Calculated properties

G-phase Al12Mn, W atom occupying a Mn lattice site, substitution level 1/4 by rSCAN (remark: doubtful: it includes the strain energy of another functional's geometry) → substitution energy -0.1 eV
Ga5IrZr3 (P31m), Sn atom occupying a Ga lattice site (12-fold site), substitution level 1/15 by rev-vdW-DF2 (remark: doubtful: it includes the strain energy of another functional's geometry) → substitution energy 1.2 eV
NpSi2 (C2/c), Nb atom occupying a Np lattice site, substitution level 1/8 by optPBE-vdW (remark: doubtful: it includes the strain energy of another functional's geometry) → substitution energy 1.4 eV
full-Heusler AlCo2Mn, Sb atom occupying a Mn lattice site, substitution level 1/8 by PBEsol → substitution energy 0.7 eV
NiFe2Hf3 (P4/mmm), Pt atom occupying a Ni lattice site, substitution level 1/4 by AM05 (remark: doubtful: it includes the strain energy of another functional's geometry) → substitution energy -1.0 eV
ScGe (C2/c), Sn atom occupying a Ge lattice site, substitution level 1/14 by PBEsol → substitution energy 0.7 eV
IrNb3 (Pm-3n), Na atom occupying a Nb lattice site, substitution level 1/24 by PET-MAD-S 1.6 (machine-learned potential) → substitution energy 2.8 eV
Al6IrLa (P4/mmm), Ge atom occupying an Al lattice site (9-fold site), substitution level 1/24 by r2SCAN+SOC → substitution energy 0.5 eV